Simulation summary

## amorphous In-Zn oxide (In:Zn = 1:1), Zn atom (bonded to 4 O; 3.16 Å from the defect) at interstitial H (charge +1; as a hydroxyl; nearest metals In at 2.5 Å, In at 2.7 Å, In at 2.7 Å, Zn at 2.8 Å and Zn at 2.9 Å)
LAK on r2SCAN geometries results
remark: such values missed their lab check; a learned potential made the glass; includes a lasting rearrangement of the glass
⁶⁷Zn NQCC (C_Q): -14.3 MHz